DD-PBE0 on HSE06 geometries run on rock-salt magnesium oxide, Na substitutional on Mg neighboring a N substitutional on O, charge +1, spin 1/2, about Cs symmetry, nucleus: Na with 5 O at 2.20 to 2.23 Å and 1 N at 2.70 Å, part of the defect, 2.7 Å from the atom with the most spin (remark: this charge is never the stable one) finished: ²³Na nuclear quadrupole coupling constant = 5.73 MHz, site spin magnetisation (Voronoi-cell integration) = -0.001 electrons
HSE06 run on wurtzite zinc oxide, Na substitutional on Zn neighboring an Ag substitutional on Zn, charge 0, spin 1, about Cs symmetry, nucleus: Na with 4 O at 2.17 to 2.24 Å, part of the defect, 3.2 Å from the atom with the most spin finished: ²³Na nuclear quadrupole coupling constant = 1.91 MHz, asymmetry of the EFG tensor = 0.15, site spin magnetisation (Voronoi-cell integration) = 0.001 electrons
PBEsol on HSE06 geometries run on alpha-quartz silica (space group P3_221), Na interstitial neighboring a C substitutional on O, charge 0, spin 1/2, about C1 symmetry, nucleus: Na with 4 O at 2.07 to 2.34 Å, part of the defect, 4.84 Å from the atom with the most spin finished: ²³Na nuclear quadrupole coupling constant = -6.72 MHz, site spin magnetisation (Voronoi-cell integration) = 0.000 electrons